Calculated properties

At the r2SCAN50 level, Ag2 F14 Hf2 Zn1 (C2/m) shows a computed minimum direct energy gap of 3.356 eV.

At the r²SCAN level, Nb4AgAlC2 (P-6m2) shows a DOS near E_F (about ±0.2 eV) of 0.461 states/eV per atom.

At the r2SCAN+D3(BJ) level, B12 Zr1 (Fm3̄m) shows an E_f of -0.2 eV/atom.

According to r²SCAN, C1 Hf1 N4 Zr4 (R3m) (+1% axial strain in the [11̄00] direction) has a unit-cell parameter a of 3.277 Å, a cell parameter along the c axis of 39.71 Å, a mass per unit volume of 8.300 g/cm³, a mean distance to the closest neighbouring atom of 2.277 Å, a shortest bond length from Zr to its first coordination sphere of 2.278 Å and a distance from zirconium to the furthest atom in its first coordination sphere of 2.389 Å.

At the HSE level, Cd1 Ga1 S1 Sb1 (R3m) ((112̄0) in-plane biaxial strain of -1.5%) shows a computed energy gap of 0.9 eV.

According to GGA-PBEsol, cubic Pt₃Al ((110) in-plane biaxial strain of -0.8%) has a DOS near E_F (about ±0.2 eV) of 0.646 states/eV per atom, an average v_F of 3.899 10⁵ m/s, an energy difference ΔE with respect to the unstrained lattice of 2.596 meV/atom and a ⟨σ_∥⟩ (tension positive) of -3.583 GPa.

At the GFN1-xTB (tight binding) level, Al2 As3 Ga1 (P3m1) ((0001) in-plane biaxial strain of +3.6%) shows a cell volume per atom of 24 Å^3/atom.

According to GGA-PBEsol, Co6 Nb1 Ta1 (Pmm2) has a minimum optical phonon frequency ω_min at the Γ point (imaginary modes negative) of 119.0 1/cm.